{"compound": "(1 0 0) GaPO4 surface", "space_group": "I-4", "system": "7.4 Å film", "method": "PBEsol", "electron affinity [eV]": 5.40}
{"compound": "(11-20) AlGa2AsSb2 surface", "space_group": "P3m1", "system": "8.6 Å film", "method": "HSEsol", "electron affinity [eV]": 3.86}
{"compound": "ordered In2S1.5Te1.5", "space_group": "Cm", "system": "free-standing 2D crystal, 2 layers", "method": "LDA", "remark": "doubtful", "electron affinity [eV]": 5.49}
{"compound": "Tl2O", "system": "N_O in a sheet, 11.1% N", "method": "PBEsol", "electron affinity [eV]": 4.53}